| compound | symmetry | case | theory | remark | result |
|---|---|---|---|---|---|
| NiCa₂N₂ | No. 139 | +2.4% [001]/[110] shear strain | mBJ | - | computed bandgap 1.69 eV |
| CdLiKO₂ | No. 12 | - | GGA-PBEsol | - | formation enthalpy -1.37 eV per atom |
| La2MnCo3As4 | P-4m2 | - | r²SCAN | - | formation enthalpy -0.80 eV per atom |
| CdHf | No. 129 | - | LDA | - | mean atomic volume 19.7 Å3/atom |
| Ni6Au2Sn4BiSb | P1 | - | GGA-PBEsol | - | mean atomic volume 17.3 Å3/atom |
| InB₇P₆As₂ | No. 156 | (0001)-plane biaxial strain: +1.6%, cell clamped out of plane | r²SCAN+D3(BJ) | - | computed bandgap 0.00 eV |
| VNa₃Te₄ | No. 217 | - | PET-OMAD-S (machine-learned potential) | - | lowest Γ-point phonon frequency excluding acoustic modes (imaginary reported as negative) 46.61 1/cm |
| C₅H₁₃N₃O₃ | No. 2 | biaxially strained by +2% in the (001) plane | r²SCAN+D3(BJ) | - | d_max from C to its first coordination shell 1.317 Å; out-of-plane strain ε⊥ for the (001) orientation -1.321 % |
| YbKBr₃ | No. 221 | biaxially strained by +0.75% in the (111) plane | GGA-PBEsol | doubtful | directional harmonic mean hole mass ⟨1/mh*⟩⁻¹ 1.295 mₑ |
| Bi₂AuF₈ | No. 12 | - | MS-B86bl | - | near-Fermi-level density of states (DOS, window half-width ≈ 0.4 eV) 0.079 states/eV per atom |
| C₈H₈BrNSe₂ | No. 4 | - | EV93 | - | computed bandgap 1.40 eV |
| FeCo4In5 | P4/mmm | - | GGA-PBEsol | - | net magnetic moment μ 0.33 μ_B/atom |
| Pd₅Ti₃ | No. 123 | - | HSE | doubtful: it includes the strain energy of another functional's geometry | formation enthalpy -0.75 eV per atom |
| C₁₂H₈N₄O₂ | No. 12 | - | rVV10 | - | formation enthalpy -0.08 eV per atom |
| GaFe₂La | No. 194 | - | LAK | - | near-Fermi-level density of states (DOS, window half-width ≈ 0.2 eV) 0.527 states/eV per atom; spin polarization around the Fermi energy -1.19 %; maximum spin magnetic moment on a single atom 2.743 μ_B |
| YAP (AlYO₃) | - | biaxially strained by +1% in the (100) plane | HSE | - | computed bandgap 7.27 eV |